Ge solute atom at the [1-10]-axis Σ11 symmetric tilt CSL boundary on the (113) plane of fcc Ir, one solute atom per 0.86 nm² by PBEsol (remark: only its sign in r2SCAN was checked against measurements) → Rice-Wang change in the work of separation per solute atom (negative if embrittling) (solute at its most stable site on either fracture surface) -2.11 eV
H3PO4-induced splitting of the Si–N bond in a water-solvated silicon nitride cluster (SiF3-NHSi(OH)3), 3 further explicit waters, etchant at 1 mol/L, associative path by ωB97M-V/SMD//B3LYP-D4 (remark: this method missed its lab check; the change with temperature is unreliable; another path, with a much lower barrier, may be taken instead; ωB97M-V's Si-N barriers are far below those from measured etch rates) → Gibbs energy barrier at 80 °C (largest rise from the reactants or any minimum reached first) 45.3 kJ/mol, log10 of the Eyring rate per bond in s⁻¹ (80 °C, 1 mol/L of etchant) 6.2, Gibbs energy barrier at 160 °C (largest rise from the reactants or any minimum reached first) 63.8 kJ/mol, log10 of the Eyring rate per bond in s⁻¹ (160 °C, 1 mol/L of etchant) 5.3
ordered Hf0.5Zr0.5O2 in P21, point defect Fe(i), an ordered alloy by r2SCAN → Bader charge of the Fe atom (defect charge +5) 1.87 e, Bader charge of the Fe atom (defect charge +4) 1.70 e, Bader charge of the Fe atom (defect charge +3) 1.46 e, Bader charge of the Fe atom (defect charge +1) 0.93 e, Bader charge of the Fe atom (defect charge -1) 0.36 e, Bader charge of the Fe atom (defect charge -2) 0.03 e
B substituting for Si at the Σ9 (221)[1-10] symmetric tilt grain boundary in fluorite CoSi2, 0.79 solute atoms per nm² by PBEsol (remark: not checked against measurements) → segregation energy from the same sort of site in bulk CoSi2 (negative if bound) (most stable site) -1.19 eV
gaseous Co(OMe), name: methoxocobalt by G0W0@ωB97X-D3(BJ)//ωB97X-D3(BJ) (remark: not checked against measurements; a ground state's spin is unsure; spin-contaminated) → binding energy of occupied level 13 (counted from the highest, with levels of like energy grouped) 14.7 eV, binding energy of occupied level 14 (counted from the highest, with levels of like energy grouped) 14.8 eV, binding energy of occupied level 15 (counted from the highest, with levels of like energy grouped) 15.0 eV, binding energy of occupied level 16 (counted from the highest, with levels of like energy grouped) 21.2 eV, binding energy of occupied level 17 (counted from the highest, with levels of like energy grouped) 29.3 eV
elementary step CH3OH* → CH3* + OH* over Ru(0001) in the presence of 2.9 preadsorbed CH2CHCH2 species per nm², 1.02 nm² cell by r2SCAN+rVV10//rev-vdW-DF2 (remark: the same calculation in rev-vdW-DF2 missed its lab check on clean surfaces' barriers; the program warned about an electronic state; a lower path, on which other bonds change too, may exist) → activation barrier from the adsorbed reactant 1.55 eV, reverse activation barrier from the separately adsorbed products 2.76 eV, energy of the transition state relative to the gas-phase reactant 0.91 eV
diffusion of the interstitial C along the (101) twin boundary in MnP-type NiSi by PBEsol (remark: not checked against measurements; some host atoms leave their sites in the lowest form) → migration barrier (along [010]) 1.12 eV, migration barrier (along [-101]) 1.26 eV, migration barrier in the easiest direction minus the bulk's 0.18 eV, migration barrier in the easiest direction minus the bulk's, plus the segregation energy -1.16 eV
amorphous phase of In-Ga-Zn-O with 3:2:1 cation stoichiometry, O atom (bonded to 1 In, 1 Ga and 2 Zn; 2.70 Å from the defect) at an O vacancy (charge +2; the missing O was bonded to 1 In, 2 Ga and 1 Zn; nearest metals In at 2.3 Å, Ga at 2.3 Å, Ga at 2.4 Å, Zn at 2.9 Å and Ga at 3.0 Å) by HSE06 on r2SCAN geometries (remark: such values missed their lab check; a learned potential made the glass) → quadrupole coupling C_Q of ¹⁷O 2.78 MHz